CdO [P63/mmc], (0001) surface, 9.5 Å film by OFR2 => conduction band minimum below the vacuum level 4.86 eV
tetragonal La2Pd4Ge3As [P4mm] by r²SCAN => cell parameter a 4.363 Å, lattice constant c 10.23 Å
tetragonal Co3Al [I4/mmm] by GGA-PBEsol => density 7.706 g/cm3, average nearest-neighbor distance 2.425 Å, mean nearest-neighbour (NN) distance of cobalt for a coordination number of 8 2.425 Å
orthorhombic Ba2CdTe3 [Pnma], neutral vacancy on the Cd sublattice (V_Cd), cell size N_atoms = 48 by HSE => computed largest gap near EF 1.248 eV, total magnetic moment per cell 2 Bohr magnetons, largest single-site spin moment (m_max) 0.497 Bohr magnetons
trigonal Hf4SnSe8Te2 [P3m1], Sb at the Te position (Sb_Te) (site 1 of 2), on 1 of 6 sublattice sites by r²SCAN+D3(BJ) => cell parameter a 3.793 Å, lattice constant c 31.79 Å, mean distance between the dopant and its 3 nearest neighbours 2.907 Å, volumetric strain based on volume per atom -0.483 %
trigonal RuRh3Co2 [P3m1] by GGA-PBEsol => C13 171.9 GPa, C33 473.7 GPa, C44 95.77 GPa, largest single-site spin moment (m_max) 1.734 Bohr magnetons, Poisson's ratio (Hill) 0.300, longitudinal wave velocity of the polycrystalline aggregate 6.199 km/s
monoclinic Rh2Cu5 [C2/c] by GGA-PBEsol (remark: without LO-TO splitting) => highest optical phonon frequency at Γ 266 cm^-1
trigonal LaPuBr6 [P-3] by BEEF-vdW => net magnetization 0.62 μB per atom
Mo, (001) film, about 8 Å thick by GGA-PBEsol => cell parameter a 4.995 Å, b 4.995 Å, average nearest-neighbor distance 2.479 Å, vertical distance between the top and bottom atoms 7.122 Å
trigonal Ga2Al4N3As3 [P3m1], Te at the As position (Te_As) (next to 1 Al and 3 Ga), on 1 of 9 sublattice sites by r²SCAN+SOC (remark: doubtful: it includes the strain energy of another functional's geometry) => substitution energy 1.63 eV
L12 TiAl3 [Pm-3m], Ir substituting for Al, 1 in 24 by r²SCAN+rVV10 => electronic density of states near the Fermi level (within about 0.4 eV) 0.436 states/eV per atom
AsSBr [P21/m], Si substituting for As, 1 in 8 by HSE06+D3(BJ) (remark: doubtful) => computed largest gap near EF 1.172 eV [measured: undoped AsSBr (phase not stated): band gap = 2.5 eV (thermal gap from conductivity, conductivity versus temperature)]
trigonal Mg2Ir3Sb [P-3m1] by r²SCAN => cell parameter a 4.434 Å, lattice constant c 5.416 Å, density 13.45 g/cm3, average nearest-neighbor distance 2.676 Å, minimum nearest-neighbour distance 2.667 Å
tetragonal La2GeMoO8 [I-4], neutral vacancy on the O sublattice (V_O) (next to 1 Mo), 24-atom supercell, referenced to the pure elements by r²SCAN => energy of formation 5.17 eV
trigonal KAgRuF6 [P312], neutral interstitial He (He_i), cell size N_atoms = 27 by r²SCANh => total magnetic moment per cell 6 Bohr magnetons
orthorhombic ordered GaP0.75Sb0.25 [Amm2], Bi at the Sb position (Bi_Sb), on 1 of 4 sublattice sites by GGA-PBEsol => substitution energy 0.67 eV
orthorhombic Ta2RuNi5 [Cmmm] by SevenNet-l3i5 (machine-learned potential) => elastic Debye temperature θD 328.2 K
trigonal CaMg2AsSb [P3m1] by LAK => computed largest gap near EF 1.491 eV, computed occupied-unoccupied gap 1.491 eV
monoclinic InGa3NAs3 [Pm], neutral vacancy on the In sublattice (V_In), 32-atom supercell, referenced to the pure elements by HSE (remark: doubtful: it includes the strain energy of another functional's geometry) => energy of formation 2.85 eV
triclinic Tl3TiOF5 [P1], Sb at the Ti position (Sb_Ti), on 1 of 4 sublattice sites by HSE (remark: doubtful: two programs disagree under PBEsol) => substitution energy 7.38 eV
monoclinic Ba6Ag5Ga [C2/m], neutral vacancy on the Ba sublattice (V_Ba) (14-fold site), 24-atom supercell, referenced to the pure elements by r²SCAN (remark: doubtful: the cell, or its vacuum, may be too small for this result) => energy of formation 0.90 eV
tetragonal CoNi2Cu [P4/mmm] by r²SCAN => average volume per atom 10.8 A^3/atom
Cd3HgS2Se2 [R3m] by HSE => computed electronic band gap 1.11 eV
tetragonal Ca8Mg4Pd11AuAs16 [I-4m2] by GGA-PBEsol => electronic density of states near the Fermi level (within about 0.4 eV) 0.356 states/eV per atom